DFT results

hybrid DFT (HSE06) gives schiavinatoite (NbBO<sub>4</sub>) a theoretical smallest valence-to-conduction band separation at the same k-point of 4.30 eV.
DFT (r2SCAN) predicts that CH2O2 [Pna21] has a formation energy from the elements of -0.91 eV/atom.